Calculations on tetragonal NiAu (space group P4/nmm, #129) with DFT (LDA) yield a net magnetic moment of 0.23 μB per atom.
With PBEsol+SOC, we obtain for rhombohedral MnNi2Zn4 (space group R-3m, #166) a net magnetic moment of 0.55 μB per atom.
With HISS, we obtain for hexagonal CoCu2 (space group P-62m, #189) (cell parameters taken from CoAl2) a net magnetic moment of 0.65 μB per atom.
With AM05, we obtain for cubic MnGa (space group P213, #198) a net magnetic moment of 1.03 μB per atom.
Calculations on rhombohedral KLu2FeS6 (space group R-3, #148) with r2SCAN+rVV10 yield a net magnetic moment of 0.29 μB per atom.
With mBEEF, we obtain for hexagonal MoCo5 (space group P-62m, #189) (remark: doubtful) a net magnetic moment of 1.07 μB per atom.
With DFT-PBEsol, we obtain for CrPt2Ni2 (space group C2/m) (remark: not the ground state) a net magnetic moment of 0.07 μB per atom.
Calculations on Fr2MoCuI6 (space group Fm-3m) (at 1 GPa) with PBE0 (remark: not the ground state) yield a net magnetic moment of 0.30 μB per atom.